Computed values

Compound; Space group; Functional; Electronic part of the relative permittivity at the r²SCAN level
LiAsSe2; Cc; r²SCAN; 11.15
orthorhombic Y2W3O12; Pbcn; r²SCAN; 2.63
CdZnS2; P-4m2; r²SCAN; 5.50
Mg2Cd2Te3Se; P-4m2; r²SCAN; 5.97